Simulation summary

compound, space group, case, theory, remark, result, experiment
Hf2Mo2C3, R3m, "neutral C monovacancy (VC) (site 1 of 3), 28-site supercell", GGA-PBEsol, -, density of states within about 0.4 eV of the Fermi level 0.457 states/eV per atom, -
WC-type NbN, P-6m2, "neutral Nb monovacancy (VNb), 54-atom host supercell, Nb-rich regime", GGA-PBE, -, formation energy 3.37 eV, -
InAs, P3m1, "neutral In interstitial, 36-atom cell, As-rich", PET-OMat-S+D3(BJ) (machine-learned potential), -, formation energy 1.77 eV, -
W2IrPt, Pmm2, "neutral antisite Pt on the W sublattice (PtW) (site 2 of 2), 32-site supercell, all Δμ = 0 relative to the elemental phases", GGA-PBE, -, formation energy 0.46 eV, -
tausonite (SrTiO3), -, -, HSE06 hybrid DFT, -, calculated band gap 3.33 eV, band gap = 3.2 eV (bulk)
In2Ga4P3Sb3, Pmm2, "neutral antisite Ga on the Sb sublattice (GaSb) (site 2 of 2), 24-site supercell", r2SCAN meta-GGA, -, density of states within about 0.4 eV of the Fermi level 0.161 states/eV per atom, -
Fe2PtNi9, P-3m1, "(0001) surface, 12.4 Å film", GGA-PBE, -, work function 5.04 eV, -
B2 NiMn, -, -, vdW-DF2, -, net magnetic moment 2.15 μB per atom, -
ThPd2Si2, -, "(100)-oriented slab, slab thickness of about 10 Å", DFT-LDA, -, work function 4.37 eV, -
Ni, Fm-3m, -, AM05, -, net magnetic moment 0.63 μB per atom, saturation moment per atom = 0.6 μB (bulk value)
Pb2CdS2Se, P-3m1, "neutral Pb self-interstitial (Pb_{i}), 24-site supercell, all Δμ = 0 relative to the elemental phases", GGA-PBE, doubtful: it includes the strain energy of another functional's geometry, formation energy 3.64 eV, -
BaTeS2, P-421m, -, GGA-PBEsol, doubtful: the cell and its end members may not have kept one structure, energy of mixing from BaTe3 and BaS3 in the P-421m structure -59.77 meV/atom, -